First-principles data

According to r²SCAN+U, chromium orthoborate in #167 has a density of 4.24 g/cm^3 and an energy relative to competing phases of -46 meV per atom.

At the r2SCAN level, Al₄Cu₃Co in #123 shows a volume per atom of 12.5 Å³/atom.

At the r2SCAN level, Rh2Ge in Pnma shows a net spin moment of 0.00 μ_B/atom.

According to r2SCAN, BiSc₄S₂ in #63 has a compression modulus of 88 GPa.

According to r2SCAN, CuP2 in P21/c has a formation energy from the elements of -0.17 eV per atom. In the lab, it shows a formation enthalpy of -121 kJ/mol (298.15 K).

At the HSE06+D3 level, CdTeSe₂ in #4 (spin polarisation off) shows a theoretical smallest direct band-gap energy Eg,dir of 1.56 eV and a density of 5.48 g/cm^3.

At the r2SCAN level, IrInO₄ in #13 shows a volume per atom of 11.8 Å³/atom.

According to PBEsol+DMFT at 600 K, mullite-type Fe₄Bi₂O₉ (double counting: following, kelvin: 600) has a proportion of states on the magnetic ions at the poorer edge of the DMFT band gap, defined as 0 if the gap is absent or set by a broad band of 6 %.

At the r2SCAN level, Al₂Co₁₅Ce₂ in #166 shows a maximum on-site magnetic moment of 1.83 Bohr magnetons, a saturation magnetisation μ_0M_s of 1.02 T and an abs(P(EF)) of 52 %.

According to r²SCAN+rVV10 with independent particles and HSE06's gap, DySb₃S₆ in #11 has a difference in optical absorption threshold between polarizations of 0.22 eV, an IPA optical dielectric constant of 9.11 and an absorption coefficient at 589 nm of 1.70 per μm.

At the r2SCAN level, Co2Si3 in P-3m1 shows a density of 5.81 g/cm^3, an energy relative to competing phases of 60 meV per atom, a cohesive energy Ec of 5.06 eV per atom and a total density of states (TDOS) at EF of 0.32 per eV per atom.

According to r2SCAN, Co₆Fe₅TiDy(101) surface in #44 has a surface energy γ of 2.14 J/m2.